orthorhombic CoGa2(001) surface in #63, 12.1 Å film
functional: HISS
theoretical band gap: 0.0 eV